Computed values

We ran ωB97M-V//ωB97X-D3(BJ) on gaseous TiCl3(NSi2H6) (name: trichloro(disilylamido)titanium) and found that its change in anion energy upon geometry optimization from the neutral structure is -0.67 eV.